DFT results

crystal, symmetry, case, theory, remark, result, experimental value
Hf2Ge, I4/mcm, "-3% (001) biaxial strain, out-of-plane dimension fixed", PBEsol, -, "density of states within about 0.2 eV of the Fermi level 0.441 states/eV per atom; energy relative to the unstrained cell 39.31 meV/atom; mean in-plane stress, positive in tension -11.82 GPa", -
BaCd2O3, P-3m1, -, HSE06, -, calculated smallest direct gap 2.152 eV, -
YZrPt4Al2, P-6m2, -, r2SCAN, -, resistivity from phonons at 300 K (in the basal plane) 17.80 μΩ cm; resistivity from phonons at 300 K (along c) 47.72 μΩ cm; electron-phonon coupling constant λ 0.359; electrons' mean free path at 300 K 7.371 nm, -
ZnAgCl3, P-31m, -, PBEsol, doubtful, hole mass (harmonic mean over directions) 2.358 m_e, -
RhPtAl2, Pmmm, -, mBEEF, -, volume 13.5 Å³ per atom, -
ZnO (zinc(II) oxide), P63mc, -, WC, doubtful: it includes the strain energy of another functional's geometry, formation energy -1.45 eV per atom, "ZnO (zincite, P63mc): formation enthalpy = -83.7 kcal/mol (298 K)"
SnHfSiGeO7, P1, -, HSE03, without LO-TO splitting, highest zone-center phonon 960 cm⁻¹, -
FeCoNiZnN, Pmmm, -, r2SCAN, -, density of states within about 0.4 eV of the Fermi level 0.527 states/eV per atom; spin polarisation near the Fermi level -66.33 %; highest zone-centre vibration of the computed cell 689.6 cm⁻¹; largest spin moment on one atom 2.486 μB, -